Relaxed structures from a DFT study of these cases:
- a Ge dangling bond (backed by two Si and one Ge) with added F near the interface of SiO2 on relaxed Si0.75Ge0.25(001)
- a Ge dangling bond (backed by two Si and one Ge) near the interface of SiO2 on relaxed Si0.75Ge0.25(001)

They can include metastable forms and reference structures, such as a clean host or a free molecule. Learned potentials proposed many of the starting structures, and made any amorphous part.

A periodic cell (FGe24H4O72Si112, charge -1), relaxed in r2SCAN:
213
Lattice="10.9898 0 0 0 10.9898 0 0.0872 0.6446 30.3031" pbc="T T T"
H 2.702 8.326 0.015
O 10.59 5.247 0.116
O 10.892 0.374 0.267
O 5.257 9.113 0.416
O 3.476 10.944 0.363
Ge 6.578 1.202 0.537
Ge 1.699 7.306 0.54
Si 4.657 4.686 0.679
Si 6.539 6.248 0.699
Si 0.93 1.532 0.823
Si 9.844 10.193 0.758
Si 9.474 4.353 0.891
Si 5.744 8.213 1.709
Si 2.705 0.39 1.788
Si 5.548 2.896 1.919
Si 2.844 5.67 1.864
Si 0.076 8.493 1.905
Si 8.181 0.194 2.03
Si 10.795 2.956 2.181
Si 8.167 5.651 2.248
Si 4.184 7.067 3.203
Si 1.509 9.814 3.215
Si 4.116 1.593 3.255
Si 1.415 4.323 3.257
Si 9.657 7.14 3.305
Si 6.917 9.653 3.257
Si 6.878 4.141 3.443
Si 9.496 1.535 3.465
Si 2.768 2.953 4.642
Si 2.828 8.416 4.583
Ge 5.47 11.08 4.591
Ge 0.047 0.138 4.65
Ge 5.475 5.636 4.678
Ge 11 5.68 4.657
Si 8.314 8.446 4.716
Si 8.221 2.89 4.84
Ge 1.431 7.089 6.034
Si 4.118 9.72 6.023
Ge 6.838 1.477 6.115
Ge 1.414 1.575 6.066
Si 4.096 4.284 6.089
Si 9.614 4.288 6.08
Ge 6.923 7.039 6.075
Si 9.66 9.786 6.106
Si 11.009 2.948 7.446
Si 2.767 5.688 7.439
Si 5.516 8.434 7.425
Si 2.79 11.11 7.395
Si 5.469 2.906 7.457
Si 8.283 5.65 7.461
Si 0.033 8.422 7.465
Si 8.288 11.145 7.477
Si 4.132 1.478 8.741
Si 1.365 4.343 8.749
Si 9.656 1.561 8.806
Si 6.906 4.257 8.8
Si 4.14 7.069 8.788
Si 9.625 7.056 8.817
Si 1.42 9.791 8.809
Si 6.908 9.777 8.813
Si 2.061 2.249 9.416
Si 8.314 2.937 10.169
Ge 5.523 5.676 10.152
Ge 11.007 5.666 10.184
Si 2.812 8.444 10.174
Si 8.243 8.412 10.168
Ge 10.953 11.09 10.204
Ge 5.543 11.194 10.189
F 3.611 3.238 11.114
Ge 1.369 1.535 11.573
Ge 6.962 1.615 11.63
Si 9.647 4.277 11.591
Ge 1.452 7.041 11.581
Ge 6.904 7.065 11.591
Si 9.572 9.717 11.566
Si 4.172 9.802 11.569
Si 4.388 4.464 11.835
Si 8.309 5.675 12.942
Si 10.989 8.406 12.896
Si 2.865 11.224 12.917
Si 0.063 2.969 12.981
Si 2.801 5.679 13.044
Si 5.51 8.446 12.973
Si 8.336 11.159 12.97
Si 5.72 3.064 13.115
Si 1.408 9.812 14.126
Si 4.274 1.638 14.29
Si 9.685 1.607 14.324
Si 9.683 6.996 14.294
Si 6.974 9.76 14.291
Si 1.454 4.277 14.426
Si 4.11 7.101 14.353
Si 7.002 4.461 14.474
Si 8.352 8.391 15.646
Si 2.661 8.463 15.583
Ge 0.1 11.153 15.627
Si 8.373 3.03 15.694
Ge 5.681 11.193 15.655
Si 2.842 2.85 15.75
Ge 0.082 5.729 15.823
Ge 5.495 5.844 15.824
Ge 3.76 10.184 16.727
Si 2.02 0.848 16.848
Si 10.134 9.355 16.841
Si 7.121 1.594 17.003
Si 0.897 7.719 16.968
Si 4.216 4.257 17.086
Ge 9.816 4.141 17.241
Si 6.92 7.272 17.16
H 10.836 3.11 17.734
O 8.35 0.96 17.926
O 7.566 6.143 18.139
O 3.288 5.083 18.214
O 6.344 8.418 18.207
H 3.951 9.783 18.18
Si 5.482 2.644 18.27
O 9.741 9.769 18.402
O 1.843 0.703 18.518
O 1.125 7.628 18.627
O 4.349 1.535 18.717
Si 8.764 5.438 18.957
Si 8.853 10.94 19.073
O 0.88 5.145 19.343
Si 2.898 1.531 19.428
O 2.224 2.979 19.421
Si 2.367 4.553 19.436
O 9.771 6.616 19.48
O 6.123 3.161 19.672
Si 0.384 6.648 19.677
Si 6.48 9.079 19.676
O 7.506 10.318 19.725
O 9.743 0.724 20.203
O 5.028 9.61 20.201
O 8.096 4.763 20.285
Si 6.641 4.225 20.748
O 6.999 7.999 20.784
O 2.976 4.931 20.877
O 5.548 5.411 20.851
O 3.813 7.393 20.88
O 3.132 1.074 20.951
O 0.783 6.97 21.207
Si 4.125 5.902 21.418
Si 4.205 8.872 21.394
Si 10.265 11.302 21.682
O 2.874 9.655 21.843
O 9.937 9.726 21.826
O 0.856 0.474 21.978
Si 2.443 11.199 22.118
O 6.775 3.454 22.154
Si 6.741 8.039 22.387
O 5.267 8.694 22.631
O 9.441 1.129 22.803
Si 0.451 6.673 22.754
O 4.058 5.871 23.027
O 6.861 6.542 22.954
O 10.949 5.173 23.124
O 10.123 7.507 23.136
Si 9.445 8.947 23.143
O 7.836 8.928 23.16
O 3.001 0.592 23.582
O 1.761 7.019 23.648
Si 6.359 3.096 23.668
O 5.004 2.237 23.751
Si 9.073 1.843 24.204
O 7.506 2.162 24.285
O 9.924 3.187 24.319
Si 3.108 6.341 24.253
Si 10.054 4.774 24.421
Si 7.055 5.874 24.415
O 6.217 4.489 24.488
O 8.613 5.497 24.542
O 9.938 9.621 24.487
Si 3.939 1.395 24.628
O 2.768 5.043 25.134
O 3.905 7.41 25.165
O 3.008 2.451 25.411
O 9.396 0.943 25.496
O 6.508 6.945 25.511
O 4.656 11.434 25.737
O 10.842 5.157 25.77
Si 10.092 10.517 25.783
O 0.691 10.69 26.006
Si 3.145 3.867 26.163
Si 5.142 7.521 26.212
O 5.246 9.064 26.691
O 4.604 4.058 26.823
Si 4.5 10.466 27.045
O 9.42 9.81 27.073
O 2.918 10.227 27.287
O 2.16 3.886 27.415
Si 10.571 5.102 27.357
Si 1.45 10.852 27.424
O 4.871 6.592 27.506
O 9.071 5.618 27.692
O 1.408 1.416 27.799
O 10.715 3.576 27.932
Si 5.136 5.058 27.977
O 0.659 6.119 28.026
O 6.703 4.687 28.093
Si 1.188 2.935 28.261
O 5.061 11.098 28.439
Si 10.051 9.518 28.536
O 0.62 9.999 28.516
Si 7.94 5.41 28.828
O 10.077 7.968 28.931
O 4.415 4.879 29.411
Si 0.294 6.958 29.373
O 7.365 6.792 29.489
H 7.365 2.366 29.593
O 9.225 10.322 29.66
O 1.542 3.029 29.823
O 8.546 4.456 30.003
Si 5.046 11.221 30.086

A periodic cell (FGe24H4O72Si112, charge -1), relaxed in r2SCAN:
213
Lattice="10.9898 0 0 0 10.9898 0 0.0872 0.6446 30.3031" pbc="T T T"
H 2.72 8.347 0.016
O 10.646 5.222 0.098
O 10.91 0.376 0.294
O 5.286 9.129 0.42
O 3.5 10.958 0.364
Ge 6.601 1.214 0.536
Ge 1.726 7.317 0.539
Si 4.689 4.712 0.706
Si 6.567 6.274 0.721
Si 0.949 1.54 0.832
Si 9.86 10.197 0.784
Si 9.508 4.366 0.883
Si 5.761 8.24 1.726
Si 2.734 0.408 1.79
Si 5.588 2.912 1.931
Si 2.872 5.705 1.888
Si 0.106 8.495 1.915
Si 8.194 0.212 2.045
Si 10.817 2.971 2.188
Si 8.217 5.67 2.243
Si 4.211 7.111 3.231
Si 1.535 9.829 3.212
Si 4.137 1.62 3.26
Si 1.441 4.341 3.263
Si 9.687 7.153 3.326
Si 6.931 9.677 3.278
Si 6.929 4.167 3.447
Si 9.52 1.549 3.476
Ge 0.055 0.123 4.642
Ge 5.495 0.132 4.613
Si 2.859 8.479 4.625
Si 2.789 2.975 4.656
Ge 5.5 5.644 4.669
Ge 0.056 5.704 4.682
Si 8.328 8.456 4.727
Si 8.265 2.914 4.867
Ge 6.873 1.504 6.142
Ge 1.392 1.569 6.052
Si 4.122 4.325 6.109
Si 9.648 4.33 6.118
Ge 6.932 7.047 6.071
Ge 1.45 7.148 6.055
Si 4.151 9.795 6.084
Si 9.672 9.794 6.111
Si 2.807 5.779 7.447
Si 5.546 8.454 7.44
Si 2.803 0.177 7.455
Si 5.517 2.938 7.48
Si 10.967 2.936 7.455
Si 8.303 5.69 7.486
Si 0.036 8.448 7.485
Si 8.307 11.142 7.485
F 2.711 3.097 7.59
Si 1.565 4.176 8.693
Si 9.635 1.569 8.825
Si 6.943 4.277 8.813
Si 9.678 7.043 8.842
Si 4.17 7.113 8.808
Si 1.45 9.792 8.825
Si 6.944 9.767 8.813
Si 4.153 1.567 8.854
Ge 0.09 5.559 10.109
Si 8.315 2.942 10.204
Ge 5.514 5.661 10.166
Si 2.816 8.438 10.21
Si 8.301 8.425 10.173
Ge 5.555 11.149 10.189
Ge 0.055 11.178 10.203
Si 2.827 2.937 10.269
Ge 6.95 1.581 11.619
Si 4.162 4.303 11.616
Si 9.669 4.289 11.589
Ge 1.419 7 11.558
Ge 6.916 7.062 11.583
Si 4.181 9.785 11.593
Si 9.637 9.781 11.555
Ge 1.451 1.595 11.658
Si 8.289 5.647 12.933
Si 10.982 8.386 12.881
Si 5.565 3.006 12.976
Si 11.026 2.974 13.019
Si 2.783 5.622 12.992
Si 5.508 8.415 12.983
Si 2.864 11.167 12.968
Si 8.337 11.154 12.973
Si 1.383 9.765 14.145
Si 4.257 1.599 14.307
Si 9.66 1.592 14.339
Si 4.085 7.045 14.32
Si 9.657 6.983 14.279
Si 6.974 9.739 14.29
Si 1.444 4.272 14.435
Si 6.891 4.405 14.367
Si 8.29 3.015 15.641
Si 2.651 8.413 15.578
Ge 0.082 11.134 15.634
Si 8.343 8.372 15.65
Ge 5.681 11.168 15.662
Si 2.825 2.827 15.754
Ge 0.064 5.726 15.811
Ge 5.471 5.806 15.797
Ge 3.749 10.146 16.713
Si 2.01 0.818 16.846
Si 10.122 9.338 16.85
Si 7.107 1.578 17.008
Si 0.882 7.698 16.972
Si 4.201 4.234 17.084
Si 6.89 7.249 17.142
Ge 9.748 4.141 17.181
H 10.755 3.085 17.655
O 8.35 0.964 17.927
O 7.522 6.128 18.138
O 3.271 5.065 18.208
O 6.313 8.398 18.188
H 3.935 9.749 18.167
Si 5.465 2.623 18.272
O 9.727 9.76 18.408
O 1.836 0.671 18.517
O 1.11 7.596 18.629
O 4.338 1.502 18.704
Si 8.731 5.416 18.934
Si 8.835 10.931 19.073
O 0.857 5.108 19.331
Si 2.891 1.504 19.423
O 2.22 2.953 19.412
Si 2.35 4.529 19.428
O 9.748 6.585 19.457
O 6.087 3.135 19.684
Si 0.36 6.611 19.668
Si 6.456 9.061 19.657
O 7.479 10.304 19.701
O 9.716 0.706 20.217
O 5.005 9.59 20.19
O 8.074 4.735 20.264
Si 6.62 4.209 20.743
O 5.529 5.399 20.844
O 6.983 7.984 20.767
O 3.131 1.057 20.948
O 2.955 4.916 20.869
O 3.788 7.379 20.877
O 0.752 6.931 21.2
Si 4.105 5.887 21.41
Si 4.188 8.857 21.389
Si 10.256 11.293 21.692
O 2.863 9.645 21.849
O 9.943 9.718 21.85
O 0.849 0.474 21.972
Si 2.435 11.192 22.119
O 6.769 3.452 22.155
Si 6.729 8.023 22.372
O 5.256 8.676 22.62
O 9.44 1.123 22.818
Si 0.429 6.643 22.75
O 6.854 6.527 22.944
O 4.044 5.856 23.02
O 10.921 5.146 23.122
O 10.109 7.487 23.137
O 7.823 8.914 23.142
Si 9.432 8.928 23.153
O 2.987 0.592 23.585
O 1.743 6.987 23.64
O 4.993 2.23 23.74
Si 6.347 3.09 23.665
Si 9.06 1.831 24.22
Si 3.097 6.327 24.248
O 7.494 2.158 24.286
O 9.915 3.17 24.359
Si 10.035 4.761 24.43
Si 7.037 5.866 24.41
O 6.195 4.482 24.487
O 8.592 5.479 24.548
O 9.9 9.582 24.517
Si 3.935 1.39 24.626
O 2.779 5.032 25.141
O 3.887 7.407 25.152
O 3.018 2.444 25.427
O 9.366 0.916 25.507
O 6.488 6.943 25.5
O 4.663 11.429 25.728
O 10.832 5.171 25.767
Si 10.069 10.495 25.799
O 0.67 10.674 26.008
Si 3.152 3.862 26.177
Si 5.123 7.52 26.203
O 5.225 9.061 26.687
O 4.605 4.052 26.855
Si 4.496 10.471 27.042
O 9.41 9.799 27.104
O 2.911 10.26 27.287
O 2.155 3.889 27.418
Si 10.571 5.132 27.355
Si 1.433 10.861 27.422
O 4.854 6.594 27.5
O 9.075 5.656 27.696
O 1.359 1.428 27.786
O 10.709 3.611 27.944
Si 5.138 5.071 27.993
O 0.668 6.155 28.003
O 6.709 4.716 28.101
Si 1.173 2.947 28.262
O 5.07 11.098 28.434
O 0.622 10.004 28.525
Si 10.054 9.52 28.562
Si 7.947 5.441 28.834
O 10.088 7.973 28.974
O 4.435 4.91 29.439
Si 0.323 6.966 29.373
O 7.369 6.821 29.499
H 7.399 2.382 29.601
O 9.236 10.33 29.688
O 1.544 3.027 29.82
O 8.56 4.486 30.005
Si 5.067 11.231 30.081

A periodic cell (FGe24H4O72Si112, charge +1), relaxed in r2SCAN:
213
Lattice="10.9898 0 0 0 10.9898 0 0.0872 0.6446 30.3031" pbc="T T T"
H 2.764 8.366 0.023
O 10.693 5.244 0.128
O 3.532 0.017 0.345
O 10.931 0.39 0.299
O 5.294 9.166 0.432
Ge 6.631 1.232 0.528
Ge 1.752 7.34 0.514
Si 4.713 4.723 0.69
Si 6.586 6.292 0.693
Si 0.956 1.577 0.801
Si 9.88 10.211 0.769
Si 9.529 4.389 0.866
Si 2.757 0.471 1.748
Si 5.799 8.258 1.7
Si 5.625 2.934 1.927
Si 2.894 5.721 1.865
Si 0.141 8.519 1.9
Si 8.223 0.229 2.039
Si 10.824 2.984 2.185
Si 8.237 5.699 2.227
Si 4.169 1.639 3.247
Si 1.46 4.354 3.237
Si 4.237 7.13 3.197
Si 1.559 9.901 3.168
Si 9.722 7.169 3.306
Si 6.966 9.686 3.262
Si 6.978 4.183 3.439
Si 9.536 1.566 3.484
Si 2.912 8.565 4.538
Ge 5.531 0.149 4.583
Si 2.799 2.984 4.635
Ge 5.557 5.688 4.636
Ge 0.081 0.151 4.656
Ge 0.089 5.708 4.659
Si 8.369 8.469 4.707
Si 8.298 2.933 4.885
Ge 1.5 7.235 5.92
Si 4.198 4.28 6.033
Ge 6.888 1.507 6.132
Ge 1.458 1.583 6.066
Si 9.707 4.337 6.135
Ge 6.985 7.063 6.067
Si 4.193 9.822 6.056
Si 9.705 9.788 6.118
Si 3.108 6.002 7.141
Si 2.82 0.167 7.443
Si 5.607 8.498 7.411
Si 5.509 2.926 7.481
Si 10.971 2.852 7.464
Si 8.314 5.665 7.484
Si 0.083 8.421 7.477
Si 8.311 11.13 7.478
F 1.882 5.255 8.167
Si 9.619 1.517 8.841
Si 4.142 1.55 8.822
Si 6.937 4.267 8.814
Si 9.667 7.037 8.829
Si 4.27 7.158 8.79
Si 1.454 9.788 8.819
Si 6.953 9.789 8.819
Si 1.12 3.988 9.131
Si 8.285 2.906 10.204
Ge 5.521 5.647 10.167
Si 2.81 8.409 10.176
Si 8.289 8.418 10.177
Ge 0.038 11.134 10.214
Ge 5.531 11.145 10.201
Si 2.821 2.877 10.256
Ge 10.873 5.601 10.337
Ge 6.925 1.563 11.637
Si 4.137 4.296 11.597
Ge 1.434 6.994 11.589
Ge 6.903 7.054 11.596
Si 4.154 9.757 11.588
Si 9.619 9.754 11.574
Ge 1.417 1.552 11.671
Si 9.538 4.216 11.712
Si 10.963 8.365 12.9
Si 5.53 2.992 12.978
Si 2.77 5.59 13.01
Si 8.212 5.639 13.004
Si 5.49 8.405 12.988
Si 2.844 11.136 12.979
Si 8.317 11.131 12.986
Si 11.006 2.939 13.055
Si 1.357 9.749 14.163
Si 4.234 1.575 14.312
Si 4.069 7.03 14.327
Si 9.639 6.958 14.303
Si 6.954 9.722 14.304
Si 9.633 1.562 14.367
Si 6.826 4.386 14.412
Si 1.424 4.25 14.457
Si 2.631 8.397 15.583
Si 8.265 3.003 15.656
Si 8.324 8.356 15.663
Ge 0.059 11.11 15.656
Ge 5.663 11.155 15.672
Si 2.811 2.804 15.765
Ge 11.033 5.702 15.831
Ge 5.431 5.799 15.831
Ge 3.735 10.126 16.721
Si 1.994 0.798 16.86
Si 10.1 9.316 16.873
Si 7.092 1.562 17.027
Si 0.865 7.678 16.984
Si 4.173 4.219 17.11
Ge 9.729 4.119 17.204
Si 6.87 7.239 17.161
H 10.737 3.051 17.643
O 8.347 0.942 17.915
O 7.51 6.101 18.123
O 3.225 5.049 18.203
O 6.305 8.392 18.193
H 3.931 9.724 18.17
Si 5.448 2.606 18.298
O 9.709 9.745 18.42
O 1.821 0.654 18.52
O 1.103 7.573 18.627
O 4.313 1.488 18.699
Si 8.714 5.411 18.949
Si 8.821 10.925 19.089
O 0.825 5.093 19.338
Si 2.871 1.49 19.437
O 2.196 2.938 19.404
Si 2.319 4.514 19.441
O 9.733 6.586 19.441
O 6.087 3.111 19.696
Si 0.343 6.601 19.679
Si 6.44 9.058 19.67
O 7.453 10.309 19.694
O 9.702 0.705 20.22
O 4.984 9.58 20.184
O 8.06 4.726 20.267
Si 6.607 4.197 20.757
O 5.511 5.383 20.826
O 6.977 7.983 20.771
O 2.939 4.905 20.869
O 3.776 7.368 20.864
O 3.117 1.044 20.954
O 0.738 6.934 21.199
Si 4.093 5.88 21.404
Si 4.17 8.845 21.39
Si 10.24 11.293 21.703
O 2.845 9.632 21.848
O 9.913 9.719 21.851
O 0.836 11.454 21.971
Si 2.419 11.177 22.127
O 6.763 3.45 22.167
Si 6.718 8.016 22.379
O 5.241 8.666 22.616
O 9.432 1.132 22.825
Si 0.42 6.641 22.753
O 6.839 6.515 22.939
O 4.043 5.855 23.012
O 10.905 5.141 23.104
O 10.104 7.488 23.142
O 7.81 8.901 23.157
Si 9.419 8.925 23.159
O 2.978 0.578 23.588
O 1.738 6.973 23.638
O 4.987 2.222 23.74
Si 6.34 3.085 23.678
Si 9.057 1.834 24.232
Si 3.096 6.32 24.242
O 7.491 2.163 24.303
O 9.919 3.17 24.38
Si 10.028 4.761 24.419
Si 7.026 5.859 24.408
O 6.18 4.479 24.496
O 8.582 5.471 24.545
O 9.899 9.584 24.517
Si 3.932 1.376 24.621
O 2.795 5.016 25.128
O 3.88 7.4 25.154
O 3.018 2.422 25.439
O 9.367 0.916 25.517
O 6.483 6.938 25.501
O 10.837 5.202 25.744
O 4.668 11.413 25.718
Si 10.07 10.495 25.798
O 0.672 10.67 26.018
Si 3.159 3.849 26.166
Si 5.117 7.513 26.199
O 5.215 9.049 26.702
O 4.607 4.029 26.864
Si 4.501 10.469 27.034
O 9.414 9.791 27.106
Si 10.575 5.155 27.326
O 2.918 10.286 27.318
O 2.151 3.899 27.401
Si 1.433 10.871 27.427
O 4.853 6.583 27.5
O 9.083 5.689 27.68
O 1.336 1.435 27.805
O 10.698 3.635 27.922
Si 5.144 5.061 27.981
O 0.67 6.17 27.999
O 6.718 4.716 28.108
Si 1.158 2.966 28.235
O 5.1 11.106 28.423
O 0.627 10.006 28.538
Si 10.058 9.524 28.559
Si 7.959 5.457 28.808
O 10.091 7.985 29.01
O 4.453 4.901 29.443
Si 0.333 6.977 29.364
O 7.385 6.837 29.486
H 7.449 2.426 29.619
O 9.242 10.341 29.692
O 1.521 3.077 29.801
O 8.586 4.517 29.993
Si 5.092 11.256 30.054

A periodic cell (FGe24H4O72Si112, net moment 1 μB), relaxed in r2SCAN:
213
Lattice="10.9898 0 0 0 10.9898 0 0.0872 0.6446 30.3031" pbc="T T T"
H 2.75 8.329 0.007
O 10.654 5.233 0.107
O 10.935 0.368 0.286
O 5.308 9.117 0.403
O 3.527 10.947 0.366
Ge 6.625 1.2 0.525
Ge 1.744 7.309 0.522
Si 4.704 4.687 0.681
Si 6.579 6.256 0.697
Si 0.975 1.533 0.815
Si 9.884 10.19 0.765
Si 9.518 4.359 0.872
Si 5.785 8.223 1.7
Si 2.754 0.396 1.782
Si 5.612 2.898 1.92
Si 2.888 5.676 1.855
Si 0.127 8.492 1.902
Si 8.224 0.201 2.031
Si 10.843 2.965 2.172
Si 8.219 5.661 2.237
Si 4.166 1.604 3.247
Si 4.23 7.076 3.187
Si 6.964 9.655 3.248
Si 1.563 9.819 3.206
Si 1.461 4.334 3.253
Si 9.706 7.143 3.302
Si 6.948 4.146 3.445
Si 9.554 1.541 3.458
Ge 0.088 0.127 4.643
Ge 5.523 0.099 4.57
Si 2.818 2.965 4.633
Si 2.874 8.413 4.572
Ge 5.516 5.632 4.652
Ge 0.067 5.694 4.662
Si 8.357 8.445 4.703
Si 8.311 2.904 4.847
Ge 1.464 1.579 6.048
Si 4.194 9.706 5.996
Ge 6.92 1.469 6.092
Si 4.134 4.292 6.079
Si 9.697 4.304 6.116
Ge 6.97 7.021 6.051
Ge 1.484 7.102 6.053
Si 9.706 9.779 6.096
Si 2.822 11.055 7.331
Si 5.563 2.954 7.404
Si 2.809 5.68 7.449
Si 5.559 8.406 7.414
Si 0.06 2.927 7.458
Si 8.325 5.656 7.47
Si 0.069 8.438 7.468
Si 8.342 11.126 7.468
Si 4.449 1.252 8.509
Si 9.662 1.573 8.807
Si 1.394 4.346 8.777
Si 6.946 4.273 8.812
Si 4.163 7.076 8.784
Si 9.659 7.073 8.807
Si 7.001 9.7 8.776
Si 1.469 9.793 8.819
F 3.405 1.994 9.708
Si 8.323 2.938 10.18
Ge 5.514 5.666 10.162
Ge 10.984 5.663 10.202
Si 2.823 8.428 10.181
Si 8.314 8.41 10.188
Ge 5.654 11.057 10.176
Ge 0.055 11.184 10.2
Si 2.477 3.277 10.52
Ge 6.945 1.605 11.605
Si 9.618 4.282 11.623
Ge 1.429 7.051 11.594
Ge 6.897 7.078 11.595
Si 4.154 9.798 11.57
Si 9.627 9.798 11.562
Si 4.146 4.397 11.672
Ge 1.321 1.626 11.755
Si 10.959 8.414 12.898
Si 5.529 3.012 12.966
Si 8.254 5.665 12.95
Si 5.479 8.443 12.982
Si 2.846 11.201 12.952
Si 8.31 11.17 12.976
Si 10.938 3.002 13.108
Si 2.753 5.671 13.052
Si 1.365 9.799 14.146
Si 4.231 1.613 14.311
Si 9.637 6.996 14.29
Si 6.949 9.755 14.29
Si 9.587 1.604 14.394
Si 6.851 4.417 14.37
Si 4.063 7.096 14.354
Si 1.414 4.294 14.469
Si 2.621 8.456 15.596
Ge 0.055 11.152 15.643
Si 8.232 3.041 15.677
Si 8.318 8.388 15.651
Ge 5.655 11.183 15.666
Si 2.804 2.844 15.765
Ge 11.023 5.745 15.834
Ge 5.445 5.826 15.809
Ge 3.724 10.179 16.732
Si 1.979 0.843 16.86
Si 10.095 9.353 16.856
Si 7.067 1.587 17.033
Si 0.855 7.72 16.986
Si 4.181 4.249 17.101
Ge 9.718 4.158 17.203
Si 6.871 7.268 17.153
H 10.725 3.092 17.651
O 8.327 0.975 17.926
O 7.508 6.145 18.139
O 3.239 5.076 18.209
O 6.294 8.419 18.188
H 3.918 9.783 18.183
Si 5.434 2.63 18.3
O 9.7 9.774 18.408
O 1.796 0.691 18.523
O 1.087 7.623 18.636
O 4.293 1.523 18.716
Si 8.71 5.442 18.953
Si 8.812 10.947 19.082
O 0.831 5.136 19.331
Si 2.846 1.523 19.439
O 2.174 2.971 19.413
Si 2.319 4.546 19.436
O 9.728 6.613 19.466
O 6.078 3.134 19.699
Si 0.34 6.638 19.683
Si 6.436 9.076 19.665
O 7.454 10.323 19.702
O 9.7 0.719 20.218
O 4.984 9.6 20.192
O 8.055 4.751 20.271
Si 6.606 4.215 20.758
O 5.509 5.399 20.841
O 6.969 7.995 20.767
O 2.935 4.925 20.872
O 3.774 7.384 20.869
O 3.09 1.07 20.957
O 0.742 6.957 21.207
Si 4.088 5.895 21.41
Si 4.169 8.861 21.391
Si 10.232 11.293 21.697
O 2.843 9.648 21.847
O 9.911 9.716 21.834
O 0.823 0.467 21.988
Si 2.41 11.19 22.129
O 6.767 3.457 22.164
Si 6.715 8.025 22.374
O 5.239 8.674 22.619
O 9.409 1.117 22.82
Si 0.424 6.658 22.76
O 6.848 6.525 22.937
O 4.036 5.867 23.018
O 10.919 5.157 23.113
O 10.102 7.498 23.149
O 7.807 8.914 23.149
Si 9.416 8.934 23.15
O 2.978 0.586 23.588
O 1.739 6.996 23.649
O 4.987 2.231 23.738
Si 6.341 3.092 23.675
Si 9.05 1.834 24.223
O 7.486 2.165 24.304
O 9.913 3.171 24.337
Si 3.092 6.331 24.251
Si 10.035 4.76 24.419
Si 7.037 5.867 24.404
O 6.188 4.489 24.489
O 8.592 5.479 24.543
O 9.895 9.609 24.499
Si 3.932 1.385 24.622
O 2.779 5.027 25.133
O 3.887 7.403 25.162
O 3.014 2.436 25.426
O 9.374 0.931 25.515
O 6.494 6.946 25.494
O 4.667 11.423 25.72
O 10.84 5.16 25.755
Si 10.072 10.505 25.791
O 0.675 10.672 26.001
Si 3.157 3.857 26.164
Si 5.13 7.515 26.203
O 5.233 9.054 26.691
O 4.615 4.041 26.835
Si 4.503 10.465 27.032
O 9.416 9.796 27.092
Si 10.585 5.12 27.342
O 2.919 10.254 27.285
O 2.168 3.889 27.414
Si 1.442 10.856 27.411
O 4.873 6.582 27.5
O 9.091 5.646 27.686
O 1.372 1.421 27.785
O 10.723 3.604 27.943
Si 5.154 5.053 27.973
O 0.677 6.145 28
O 6.725 4.695 28.089
Si 1.189 2.942 28.251
O 5.08 11.098 28.425
Si 10.063 9.515 28.545
O 0.631 9.996 28.517
Si 7.962 5.423 28.816
O 10.095 7.97 28.968
O 4.455 4.876 29.422
Si 0.328 6.962 29.361
O 7.387 6.803 29.486
H 7.424 2.377 29.596
O 9.249 10.325 29.678
O 1.568 3.023 29.811
O 8.577 4.474 29.996
Si 5.087 11.221 30.065
